Calculated properties

| Compound | Space group | Case | Functional | Remark | Result |
|---|---|---|---|---|---|
| Sc₂ZrAs₃ | I4/mmm | same cell size and shape as Sc₂TiAs₃ | LDA (VWN) | - | average DOS within approximately ±0.2 eV of the Fermi level 0.293 states/eV per atom |
| Ta₄IrCu₃ | Pmmm | uniaxially strained by +2.25% along [010] | DFT-PBEsol | - | average DOS within approximately ±0.2 eV of the Fermi level 0.725 states/eV per atom; ΔE vs. the undeformed cell 2.372 meV per atom; σ (uniaxial, tension positive) 2.526 GPa |
| TaVSi₂ | R-3m | - | DFT-PBEsol | - | average DOS within approximately ±0.2 eV of the Fermi level 0.787 states/eV per atom; mean magnitude of the group velocity on the Fermi surface 3.595 10⁵ m/s |
| W₂TiS₆ | P-6m2 | - | GFN1-xTB (tight binding) | doubtful: it relaxed to a cell whose proportions differ from the given one's by over 8% | average DOS within approximately ±0.2 eV of the Fermi level 0.450 states/eV per atom |
| TaCr₅ | Cmmm | - | HISS | - | average DOS within approximately ±0.2 eV of the Fermi level 0.402 states/eV per atom |
| TaFeIrNi | Pmmm | - | DFT-PBEsol | - | average DOS within approximately ±0.2 eV of the Fermi level 0.592 states/eV per atom; mean magnitude of the group velocity on the Fermi surface 3.419 10⁵ m/s; spin polarization P close to the Fermi level -48.72 %; maximum local spin moment 1.676 μ_B; μ_orb of the most magnetic element 0.088 μ_B; G_VRH 138.2 GPa |
| MnGeO₂ | P4/nmm | - | rev-vdW-DF2 | - | average DOS within approximately ±0.2 eV of the Fermi level 0.371 states/eV per atom; spin polarization P close to the Fermi level -12.41 %; maximum local spin moment 3.671 μ_B |
| Pb₃YTe₄ | Cmmm | - | DFT-PBEsol | - | average DOS within approximately ±0.2 eV of the Fermi level 0.642 states/eV per atom; G_VRH 10.80 GPa; Hill Young's modulus EH 29.96 GPa; isotropic Poisson ratio (VRH) 0.386; longitudinal sound speed in the polycrystalline material 2.743 km/s; polycrystalline transverse sound velocity 1.180 km/s |